Computed values

According to PBEsol+DMFT, Y2RuZn2 (space group I4/mmm) has a largest lasting moment of a d shell in the paramagnet of 0.049 μB, a largest instantaneous moment of a d shell of 1.450 μB and a mass enhancement of the quasiparticles of 1.041.
According to PBEsol+DMFT, Ni2Pt (space group P-3m1) has a largest lasting moment of a d shell in the paramagnet of 0.462 μB, a largest instantaneous moment of a d shell of 1.062 μB and a mass enhancement of the quasiparticles of 2.463.